Formula	Symmetry	Theory	Result
ScAlSi	P-6m2	PET-OMat-S (machine-learned potential)	V/N 17.8 A^3/atom
YMn6Sn6 (Y166)	P6/mmm	PBE	magnetic moment 0.99 μB/atom